formula & space group & case & functional & remark & top zone-centre optical mode [cm^-1] \\
\hline
Ru₃Ti & #221 & - & r²SCAN & without LO-TO splitting & 232 \\
NiIrSi₄ & #123 & - & HISS & without LO-TO splitting & 451 \\
BiPbAu & #156 & - & PET-OMat-S (machine-learned potential) & without LO-TO splitting & 115 \\
Al₅Cu & #164 & - & r²SCAN & without LO-TO splitting & 333 \\
SnIn₂Cl₂Br₂ & #12 & - & r2SCAN+rVV10 & without LO-TO splitting & 198 \\
CdBa₃O₄ & #65 & - & MACE-MPA-0 (machine-learned potential) & without LO-TO splitting & 401 \\
Ti₂BTe & #166 & keeping the Hf₂BTe lattice & PET-OMat-S (machine-learned potential) & without LO-TO splitting & 458 \\
HgCd₅Se₄Te₂ & #156 & under uniaxial strain of +4.5% in the [112̄0] direction & MACE-MPA-0+D3(BJ) (machine-learned potential) & without LO-TO splitting & 181 \\
cesium iodate & #31 & - & PBEsol+D3(BJ) & without LO-TO splitting & 697 \\
Al₆TeO₁₂ & #148 & - & GGA-PBEsol & without LO-TO splitting & 782 \\
Pd₂NiTi & #123 & - & PET-OMat-S (machine-learned potential) & without LO-TO splitting & 220 \\
Ti4PtZn & Cmmm & - & HSE & without LO-TO splitting & 322 \\
PdTe₅ & #10 & [100], [010] shear strain component = +5.4% & r²SCAN & without LO-TO splitting & 176 \\
PbFCl-type lanthanum fluoride selenide & - & - & r²SCAN & without LO-TO splitting & 299 \\
Mo2GaC & R3m & - & HSE & without LO-TO splitting & 674 \\
SnIn₂AgAu₂ & #115 & - & GGA-PBEsol & without LO-TO splitting & 152 \\